Calculated properties

Hf2Ni4Sb4Ti in I-42m, n-type carriers by r²SCAN+SOC (remark: The undoped crystal's own electrons and holes change the coefficient by 10 μV/K or more up to 10¹⁸ per cm³ at 600 K and up to 10¹⁹ at 900 K, and the second set's often at heavier doping and lower temperature too. Those values hang on the gap, and on giving electrons and holes the same relaxation time. HSE06 gives these bands a gap of 0.73 eV) => maximum power factor per unit relaxation time (PF/τ) at 300 K 16 ×10¹⁰ W/(m K² s), maximum power factor per unit relaxation time (PF/τ) at 600 K 46 ×10¹⁰ W/(m K² s), maximum power factor per unit relaxation time (PF/τ) at 900 K 72 ×10¹⁰ W/(m K² s)